First-principles data

## C11H17NS3 (P1, #1)
r2SCAN+D4 results
calculated band gap: 3.25 eV